Calculated properties

| compound | space group | system | method | remark | surface formation energy [J m⁻²] |
|---|---|---|---|---|---|
| Hf2 N4 Ti1 V1 (11-20) surface | R-3m | 6.2 Å thick | GGA-PBEsol | - | 2.85 |
| As1 Ba1 Bi1 Ca1 Cd1 (110) surface | Cmc21 | 8.9 Å thick | PET-OMAD-S (machine-learned potential) | - | 0.64 |
| Mo1 Si1 Ti1 (10-10) surface | P-62m | 11.9 Å thick | GGA-PBEsol | - | 2.60 |
| Ga1 Rh2 Si1 Y1 (100) surface | P4/nmm | 4.1 Å thick | r2SCAN+SOC | doubtful: it includes the strain energy of another functional's geometry | 1.58 |
| O1 Pb2 Ti6 (10-10) surface | P-3m1 | 10.3 Å thick | LDA | doubtful: it includes the strain energy of another functional's geometry | 1.61 |
| Ca2 Hf1 Ir3 (10-10) surface | P63/mmc | 14.7 Å thick | r²SCAN | - | 1.45 |
| Pt3 Ti2 Zn1 (100) surface | C2/m | 4.1 Å thick | HSE | doubtful: it includes the strain energy of another functional's geometry | 1.86 |
| Ga1 Ir1 Sc1 (10-10) surface | P-62m | 18.2 Å thick | HSE | doubtful: it includes the strain energy of another functional's geometry | 1.69 |
| Ir1 Rh4 (110) surface | I4/m | 8.5 Å thick | LDA | doubtful: it includes the strain energy of another functional's geometry | 3.42 |
| Si2CGe | Fmm2 | (100) surface, 3.5 Å film | HSE | doubtful: it includes the strain energy of another functional's geometry | 1.17 |
| ThPtAl | P-62m | (10-10) surface, 18.7 Å film | r2SCAN+SOC | doubtful: it includes the strain energy of another functional's geometry | 1.62 |
| Cr1 Ir3 (001) surface | Pmmn | 9.3 Å thick | HSE | doubtful: it includes the strain energy of another functional's geometry | 3.18 |
| Hf1 Pt2 Sc1 Sr1 (100) surface | I-4m2 | 6.8 Å thick | rev-vdW-DF2 | doubtful: it includes the strain energy of another functional's geometry | 1.45 |
| tolovkite (IrSbS) | P213 | (001) slab, 6.0 Å thick | r2SCAN+rVV10 | - | 1.41 |
| Pb2SSe | Fmmm | (100) surface, 10.6 Å film | PET-MAD-S 1.6 (machine-learned potential) | - | 0.51 |
| Cs2 Sn1 Te4 Zn1 (100) surface | I-42m | 13.5 Å thick | GGA-PBEsol | - | 0.18 |
| Ir1 Mg1 O4 (001) surface | P21/c | 10.0 Å thick | GGA-PBEsol | - | 1.38 |
| Ga1 Si3 Ti2 (010) surface | Amm2 | 7.1 Å thick | PET-OMAD-S (machine-learned potential) | - | 2.10 |
| Ge1 Pd2 Sc2 (110) surface | C2/c | 9.5 Å thick | AM05 | doubtful: it includes the strain energy of another functional's geometry | 1.70 |
| Ce2 Ni2 Sn1 (001) surface | Immm | 3.9 Å thick | PET-OMat-S (machine-learned potential) | - | 0.77 |
| Cr1 Mn2 Ni1 (110) surface | P4/mmm | 4.1 Å thick | r²SCAN | doubtful: it includes the strain energy of another functional's geometry | 1.80 |
| Ca3 Sr4 Zn2 (010) surface | C2/m | 6.3 Å thick | WC | doubtful: it includes the strain energy of another functional's geometry | 0.69 |
| In2 Mg5 Sn2 (001) surface | C2/m | 18.5 Å thick | r²SCAN | - | 0.60 |
| Ac1 N4 V1 Zn2 (100) surface | I-42m | 13.4 Å thick | BEEF-vdW | doubtful: it includes the strain energy of another functional's geometry | 1.23 |